ZrSiC<sub>2</sub> [Cm]; r²SCAN (remark: doubtful); mean electron effective mass 1.72 electron masses
ordered Mg<sub>0.4</sub>Hg<sub>0.6</sub>O [Imm2]; LDA; formation energy -1.30 eV per atom